Calculated properties

harmonic transition-state theory on RPBE//rev-vdW-DF2 run on the reaction BHN(CH3)2* → N(CH3)2* + BH* on Mo(111) finished: log10 of the forward rate coefficient in s⁻¹ at 200 °C = 7.1, log10 of the forward rate coefficient in s⁻¹ at 300 °C = 8.2, log10 of the forward rate coefficient in s⁻¹ at 400 °C = 8.9, log10 of the reverse rate coefficient in s⁻¹ per surface site at 300 °C, for unit coverages of the reacting species = 7.3
harmonic transition-state theory on RPBE//rev-vdW-DF2 run on HCOOH* → COOH* + H* on Ir(211) (remark: the saddle is mainly another motion than the bond's breaking) finished: log10 of the forward rate coefficient in s⁻¹ at 200 °C = 10.6, log10 of the forward rate coefficient in s⁻¹ at 300 °C = 10.9, log10 of the forward rate coefficient in s⁻¹ at 400 °C = 11.1, log10 of the reverse rate coefficient in s⁻¹ per surface site at 300 °C, for unit coverages of the reacting species = 1.9, log10 of the reactive sticking coefficient at 300 °C = -1.8
harmonic transition-state theory on optB88-vdW//rev-vdW-DF2 run on the reaction SiH3OCH(CH3)2* → CH3CH(CH3)O* + SiH3* on Si-terminated C54-TiSi2(111) (remark: the same calculation in rev-vdW-DF2 missed its lab check on barriers; a lower path, on which other bonds change too, may exist; the barrier may be too low, as DFT didn't follow the whole path; DFT didn't follow the whole path) finished: log10 of the forward rate coefficient in s⁻¹ at 200 °C = 3.5, log10 of the forward rate coefficient in s⁻¹ at 300 °C = 4.8, log10 of the forward rate coefficient in s⁻¹ at 400 °C = 5.8, log10 of the reverse rate coefficient in s⁻¹ per surface site at 300 °C, for unit coverages of the reacting species = 3.7, log10 of the reactive sticking coefficient at 300 °C = -6.7
harmonic transition-state theory on r²SCAN+rVV10//rev-vdW-DF2 run on surface reaction Mo(OH)Cl(ads) → Mo(OH)(ads) + Cl(ads) on the Mo/N-terminated (001) plane of β-Mo2N (remark: the same calculation in rev-vdW-DF2 missed its lab check on barriers) finished: log10 of the forward rate coefficient in s⁻¹ at 200 °C = 5.9, log10 of the forward rate coefficient in s⁻¹ at 300 °C = 7.4, log10 of the forward rate coefficient in s⁻¹ at 400 °C = 8.4, log10 of the reverse rate coefficient in s⁻¹ per surface site at 300 °C, for unit coverages of the reacting species = 9.7
harmonic transition-state theory on rev-vdW-DF2 run on conversion of adsorbed CH2C(O)CHCCHC and adsorbed oxygen into adsorbed CHC(O)CHCCHC and adsorbed OH on Ru(0001) (remark: this method missed its lab check on barriers) finished: log10(k_f/s⁻¹) at 200 °C, per site at unit coverages = -5.9, log10(k_f/s⁻¹) at 300 °C, per site at unit coverages = -2.5, log10(k_f/s⁻¹) at 400 °C, per site at unit coverages = -0.2, log10 of the reverse rate coefficient in s⁻¹ per surface site at 300 °C, for unit coverages of the reacting species = 5.3
harmonic transition-state theory on r²SCAN+rVV10//rev-vdW-DF2 run on CH3NHCH2* → CH3NHCH* + H* on Rh(111) (remark: the same calculation in rev-vdW-DF2 missed its lab check on barriers; the slab's lower magnetic state isn't used) finished: log10 of the forward rate coefficient in s⁻¹ at 200 °C = 9.9, log10 of the forward rate coefficient in s⁻¹ at 300 °C = 10.4, log10 of the forward rate coefficient in s⁻¹ at 400 °C = 10.8, log10 of the reverse rate coefficient in s⁻¹ per surface site at 300 °C, for unit coverages of the reacting species = 7.5
harmonic transition-state theory on r²SCAN+rVV10//rev-vdW-DF2 run on the reaction CH3O* → CH3* + O* on Cu(111) (remark: the same calculation in rev-vdW-DF2 missed its lab check on barriers) finished: log10 of the forward rate coefficient in s⁻¹ at 200 °C = -6.3, log10 of the forward rate coefficient in s⁻¹ at 300 °C = -2.9, log10 of the forward rate coefficient in s⁻¹ at 400 °C = -0.6, log10 of the reverse rate coefficient in s⁻¹ per surface site at 300 °C, for unit coverages of the reacting species = 0.0
harmonic transition-state theory on RPBE//rev-vdW-DF2 run on loss of a C atom from CH3C(C)CH* to the Al/Ni-terminated NiAl(110) surface, leaving CH3CCH* + C* finished: log10 of the forward rate coefficient in s⁻¹ at 200 °C = 2.2, log10 of the forward rate coefficient in s⁻¹ at 300 °C = 4.1, log10 of the forward rate coefficient in s⁻¹ at 400 °C = 5.5, log10 of the reverse rate coefficient in s⁻¹ per surface site at 300 °C, for unit coverages of the reacting species = 4.4
harmonic transition-state theory on RPBE//rev-vdW-DF2 run on CH3CH2CH3(ads) → CH3CH2CH2(ads) + H(ads) on Si-terminated RhSi(011) (MnP type, axes b < a < c) (remark: the reactant is unbound in this method, so this means little) finished: log10 of the forward rate coefficient in s⁻¹ at 200 °C = -1.4, log10 of the forward rate coefficient in s⁻¹ at 300 °C = 0.8, log10 of the forward rate coefficient in s⁻¹ at 400 °C = 2.4
harmonic transition-state theory on r²SCAN+rVV10//rev-vdW-DF2 run on reaction Al(CH3CH(CH2)CH3)2(CH3)* → Al(CH3CH(CH2)CH3)(CH3)* + CH3CH(CH2)CH3* on Al-terminated Al3Ti(110) (remark: the same calculation in rev-vdW-DF2 missed its lab check on barriers) finished: log10 of the forward rate coefficient in s⁻¹ at 200 °C = 9.5, log10 of the forward rate coefficient in s⁻¹ at 300 °C = 10.0, log10 of the forward rate coefficient in s⁻¹ at 400 °C = 10.3, log10 of the reverse rate coefficient in s⁻¹ per surface site at 300 °C, for unit coverages of the reacting species = 6.4, log10 of the reactive sticking coefficient at 300 °C = -0.4
harmonic transition-state theory on rev-vdW-DF2 run on reaction Co(tmeda)* → Co(CH3N(CH2)CH2CH2N(CH3)CH3)* + H* on Si-terminated CoSi2(111), tmeda: tetramethylethylenediamine (remark: this method missed its lab check on barriers) finished: log10 of the forward rate coefficient in s⁻¹ at 200 °C = 2.7, log10 of the forward rate coefficient in s⁻¹ at 300 °C = 4.6, log10 of the forward rate coefficient in s⁻¹ at 400 °C = 6.0, log10 of the reverse rate coefficient in s⁻¹ per surface site at 300 °C, for unit coverages of the reacting species = 4.7
harmonic transition-state theory on rev-vdW-DF2 run on elementary step IrCl(CO)3* + AlH3* → Ir(CO)3* + AlH3Cl* on Al/Ir-terminated IrAl(110) (remark: this method missed its lab check on barriers; a bond is so stretched that an adsorbate may be little more than its pieces; the path may rise further; the barrier may be far too high, as the path may not begin at the reactant's lowest pose; only an estimate, as no saddle converged) finished: log10(k_f/s⁻¹) at 200 °C, per site at unit coverages = 0.9, log10(k_f/s⁻¹) at 300 °C, per site at unit coverages = 2.9, log10(k_f/s⁻¹) at 400 °C, per site at unit coverages = 4.3, log10 of the reverse rate coefficient in s⁻¹ per surface site at 300 °C, for unit coverages of the reacting species = -6.3
harmonic transition-state theory on r²SCAN+rVV10//rev-vdW-DF2 run on the reaction CH2OH* → CH2* + OH* on Ni/Si-terminated NiSi(010) (axes b < a < c) (remark: the same calculation in rev-vdW-DF2 missed its lab check on barriers) finished: log10 of the forward rate coefficient in s⁻¹ at 200 °C = 8.8, log10 of the forward rate coefficient in s⁻¹ at 300 °C = 9.6, log10 of the forward rate coefficient in s⁻¹ at 400 °C = 10.2, log10 of the reverse rate coefficient in s⁻¹ per surface site at 300 °C, for unit coverages of the reacting species = -4.8